First-principles data

magnesium cadmium telluride MgCd3Te4 in I-42m
functional: r²SCAN and r²SCAN+rVV10
remark: signs depend on the cell's orientation
ions' part of the Pockels coefficient (r63): -0.76 pm/V
ions' part of the Pockels coefficient (r41): -0.71 pm/V

titanium oxide Ti3O in P312
functional: r²SCAN
rms displacement at 298 K (Ti, c): 0.062 Å
rms displacement at 298 K (Ti, perpendicular to c): 0.065 Å
rms displacement at 298 K (O, c): 0.065 Å
rms displacement at 298 K (O, perpendicular to c): 0.069 Å

C9H6O7Sr in P-1, n-type carriers
functional: r²SCAN + SOC
remark: The electrons are so heavy that they may hop rather than move in bands, which the calculation assumes
highest power factor over relaxation time (300 K): 2.4 ×10¹⁰ W/(m K² s)
highest power factor over relaxation time (600 K): 1.7 ×10¹⁰ W/(m K² s)
highest power factor over relaxation time (900 K): 1.3 ×10¹⁰ W/(m K² s)

otavite (CdCO3) in R-3c
functional: r²SCAN
theoretical least direct gap: 4.40 eV

BaSrSn intermetallic in Pnma, n-type carriers
functional: HSE06 + SOC
Seebeck coefficient at 600 K (doping 1e+18 per cm³): -194 μV/K
Seebeck coefficient at 600 K (doping 1e+19 per cm³): -303 μV/K
Seebeck coefficient at 600 K (doping 1e+20 per cm³): -152 μV/K
Seebeck coefficient at 600 K (doping 1e+21 per cm³): -57 μV/K

ilmenite-type sodium bismuthate, at 600 K
functional: r²SCAN
cubic forces at classical thermal displacements percent of harmonic: 22
four phonon percent of heat carrying phonons scattering: 15
tunnelling percent of conductivity: 13

Bi3AsTe6 in R3m
functional: HSE06 + SOC
undoped carriers of each sign (300 K): 1.5e+18 per cm³
undoped carriers of each sign (600 K): 9.6e+18 per cm³
undoped carriers of each sign (900 K): 2.8e+19 per cm³

lead zirconate in Cm
functional: r²SCAN
spontaneous polarisation: 67.1 μC/cm²
switching barrier upper bound: 22.9 meV/atom
polar well depth upper bound: 22.9 meV/atom
ideal switching field upper bound: 5.7 MV/cm
non-polar reference's energy above the crystal: 22.9 meV/atom